Computed values

Within PBE+D3, the neutral O vacancy in α-quartz GeO2 (P3_221) (27-atom supercell, Ge-rich conditions) (remark: doubtful: it includes the strain energy of another functional's geometry) is found to have an E_f of 0.34 eV.
Within GGA-PBEsol, the neutral Si vacancy in tetragonal GeSi2N4 (I-42d) (28-atom supercell, referenced to the pure elements) (remark: doubtful: it includes the strain energy of another functional's geometry) is found to have an E_f of 10.91 eV.
A neutral Ir-on-Ti antisite in A15 Ti3Ir (32-atom supercell, Ir-rich conditions) was studied in GGA-PBE, where its E_f equals -2.22 eV.
The neutral Se vacancy (next to 1 Ti and 2 Zr) in a sheet of ordered Zr0.5Ti0.5SeTe (36-atom supercell, referenced to the pure elements) was studied in GGA-PBE, where its E_f equals 2.72 eV.
The neutral Zr vacancy in trigonal ordered Hf0.5Zr0.5S2 (P-3m1) (24-atom supercell, referenced to the pure elements) was studied in MACE-MPA-0+D3(BJ) (machine-learned potential), where its E_f equals 9.28 eV.
Within GGA-PBE, a neutral O vacancy (next to 1 Ge) in Zr2GeSiO8 (I-4) (24-atom cell, from the pure elements) is found to have an E_f of 3.56 eV.
Within GGA-PBEsol, a neutral Al vacancy (next to 8 Al and 5 Ni) in Ni2Al5 (C2/m) (28-atom cell, Ni-rich) is found to have an E_f of 0.38 eV.
A neutral Mg vacancy in BaSrMgTeO6 (F-43m) (40-atom cell, from the pure elements) was studied in SCAN (remark: doubtful: it includes the strain energy of another functional's geometry), where its E_f equals 9.32 eV.
The neutral Ni vacancy in orthorhombic NiCu2 (Immm) (27-atom supercell, Cu-rich conditions) was studied in SevenNet-0 (machine-learned potential), where its E_f equals 0.88 eV.
Within r2SCAN+rVV10, a neutral Se-on-Te antisite (site 4 of 4) in trigonal Bi3Te2Se (P3m1) (36-atom supercell, referenced to the pure elements) (remark: doubtful: it includes the strain energy of another functional's geometry) is found to have an E_f of -0.34 eV.
Within LDA, the neutral S vacancy (site 2 of 2) in monoclinic ordered PbS0.8Se0.2 (C2/m) (30-atom supercell, referenced to the pure elements) is found to have an E_f of 2.32 eV.
Neutral O in an interstitial position in cubic Hf2ReIr (Fm-3m) (32-atom supercell, referenced to the pure elements) was studied in SevenNet-0 (machine-learned potential), where its E_f equals -0.34 eV.
The neutral Al vacancy (site 1 of 3) in monoclinic HfAl3 (C2/m) (32-atom supercell, Al-rich conditions) was studied in r²SCAN, where its E_f equals 1.70 eV.
Within GGA-PBEsol, the neutral Ge vacancy (site 1 of 3) in trigonal ordered Ge0.375Si0.625 (P3m1) (32-atom supercell, Ge-rich conditions) is found to have an E_f of 3.14 eV.
Within GGA-PBE, the neutral Zr vacancy (site 1 of 2) in monoclinic ordered Hf0.4Zr0.6N (C2/m) (30-atom supercell, referenced to the pure elements) (remark: doubtful: it includes the strain energy of another functional's geometry) is found to have an E_f of 2.11 eV.
A neutral F vacancy (site 3 of 4) in CsP4F13 (I-4) (36-atom cell, from the pure elements) was studied in GGA-PBE, where its E_f equals 4.54 eV.
A neutral O interstitial in hexagonal SiO2 (P6_322) (36-atom supercell, O-rich conditions) was studied in GGA-PBE, where its E_f equals 3.20 eV.
The neutral Zn vacancy (next to 3 S and 1 Se) in monoclinic ordered Cd0.6Zn0.4S0.8Se0.2 (Cm) (30-atom supercell, referenced to the pure elements) was studied in SevenNet-l3i5 (machine-learned potential), where its E_f equals 3.14 eV.
The neutral Ru vacancy (site 1 of 3) in orthorhombic Ru5CuAl6 (Cmmm) (24-atom supercell, referenced to the pure elements) was studied in SevenNet-l3i5 (machine-learned potential), where its E_f equals 1.03 eV.
Within MACE-MPA-0 (machine-learned potential), a neutral In-on-Al antisite (6-fold site) in InGaAl2O6 (Cm) (30-atom cell, from the pure elements) is found to have an E_f of 3.32 eV.
Within GGA-PBE, a neutral Lu-on-Ag antisite in Lu2IrAgBi2 (R3m) (24-atom cell, from the pure elements) (remark: doubtful: it includes the strain energy of another functional's geometry) is found to have an E_f of 2.99 eV.
Within GGA-PBEsol, a neutral C vacancy in Zr2CS MAX phase (P63/mmc) (32-atom cell, from the pure elements) is found to have an E_f of 3.05 eV.
Within GGA-PBEsol, a neutral Pd-on-Zn antisite in Ti2PdZn (P4/mmm) (under +2% of biaxial strain in the (001) plane, 32-atom cell, from the pure elements) is found to have an E_f of -0.48 eV.
The neutral N vacancy in tetragonal LiSrN (P4_2/mmc) (24-atom supercell, referenced to the pure elements) was studied in GGA-PBE, where its E_f equals 2.18 eV.
Within GGA-PBE, a neutral S vacancy (next to 1 Cd and 3 Zn) in MgCd2ZnS4 (P3m1) (32-atom cell, from the pure elements) (remark: doubtful: it includes the strain energy of another functional's geometry) is found to have an E_f of 3.54 eV.
Within GGA-PBEsol, neutral Li in an interstitial position in 2H-CuGaO2 (P6_3/mmc) (32-atom supercell, referenced to the pure elements) is found to have an E_f of 0.74 eV.
The neutral Te vacancy in rhombohedral PbSnSe2Te (R3m) (35-atom supercell, referenced to the pure elements) was studied in r²SCAN (remark: doubtful: it includes the strain energy of another functional's geometry), where its E_f equals 0.80 eV.
The neutral N vacancy (site 2 of 2) in tetragonal Hf4N3 (I4/mmm) (35-atom supercell, Hf-rich conditions) was studied in r²SCAN, where its E_f equals 0.09 eV.
Neutral C in an interstitial position in t-Te (27-atom supercell, referenced to the pure elements) was studied in PBE+D3(BJ) (remark: doubtful), where its E_f equals 3.57 eV.
The neutral N vacancy in tetragonal ordered In0.5Al0.5N (I-42d) (32-atom supercell, referenced to the pure elements) was studied in LDA, where its E_f equals 3.71 eV.
Within BLYP, the neutral Ti vacancy (site 1 of 2) in rhombohedral LiInTi2O6 (R3) (40-atom supercell, referenced to the pure elements) (remark: doubtful: it includes the strain energy of another functional's geometry) is found to have an E_f of 14.54 eV.
A neutral O interstitial in Al3PAsSb (P3m1) (24-atom cell, from the pure elements) was studied in MACE-MPA-0 (machine-learned potential), where its E_f equals -2.46 eV.